According to RPBE, the (100) surface of D022 TiAl3 (I4/mmm) (5.7 Å film) (remark: doubtful: it includes the strain energy of another functional's geometry) has a surface energy per unit area of 1.67 J m-2.